DFT results

the learned potential PET-OMATPES predicts that Cs3CuO3 (space group P-62m) has a height above the crystal of the lowest other structure found, as a learned potential alone relaxes both of -23 meV per atom.

the learned potential PET-OMATPES predicts that orthorhombic BiCrO3 has a height above the crystal of the lowest other structure found, as a learned potential alone relaxes both of 0.0 meV per atom.